First-principles data

We ran PBEsol on Cs6OCl4 (R-3c) (+2% uniaxial strain along [0001]) and found that its mean transverse strain is -0.503 %.

We ran r²SCAN on InAuO2 (R-3m) (-3% uniaxial strain along [11-20]) and found that its mean transverse strain is 0.810 %.